First-principles data

formula & symmetry & method & C44 [GPa] & VRH Poisson's ratio & longitudinal sound speed in the polycrystalline material [km s⁻¹] & shear sound speed (polycrystalline) [km s⁻¹] & ΘD (elastic) [K] \\
\hline
NbCr4Al3 & P4/mmm & MACE-MPA-0 (machine-learned potential) & 84.97 & 0.254 & 6.510 & 3.737 & 506.6 \\